Simulation summary

FeCuB$_2$ [Imm2] was studied in GGA-PBEsol, where its density equals 6.587 g/cm³, its mean distance to the nearest neighbour equals 1.872 Å, its lattice constant a equals 2.859 Å, its lattice constant b equals 4.679 Å, its lattice constant c equals 5.314 Å and its mean distance from the Cu site to its 6 nearest neighbours equals 2.084 Å.